Calculated properties

clean Ge(001)-2×1, reaction GaCl(g) → GaCl* (adsorption of a growth species), 2.56 nm² cell by HSE06-D3(BJ)//r2SCAN+rVV10 (remark: not checked against measurements) → adsorption energy (negative if bound) -1.43 eV
monoclinic InGaZnO₄ (P2/m, No. 10), point defect P_O, ordered-cation model, O site with local environment In×3, Zn×1, mean 2.12 Å, N↑ − N↓ equivalent to 1 μB at q = +6 and 0 μB at q = +5 by r2SCAN (remark: it has rearranged away from the named sites; one charge is never the lowest (negative U); an unsure charge correction; one charge would lose its carrier to a band; such values missed their lab check) → effective phonon energy (charge +6, along the +6/+5 configuration coordinate) 18 meV, relaxation energy (charge +5, from the geometry of charge +6) 0.88 eV, Huang Rhys factor (charge +5, from the geometry of charge +6) 38, effective phonon energy (charge +5, along the +6/+5 configuration coordinate) 18 meV, emission width at 0 K (electron capture at charge +6) 0.38 eV